DFT results

[DFT-r2SCAN] MnFeCo4Ga2 [R3m], +3.6% biaxial strain in the (11-20) plane: magnetic moment = 1.29 μB per atom
[r2SCAN+D4] Al₅Ga₃P₄As₄ [No. 8]: computed bandgap = 0.70 eV
[DFT-r2SCAN] WTaMoNi₅ [No. 8]: near-Fermi-level density of states (DOS, window half-width ≈ 0.2 eV) = 1.019 states/eV per atom
[DFT-PBEsol] Ca3In3Si2TaO14 [P321]: cell volume per atom = 13.5 A^3/atom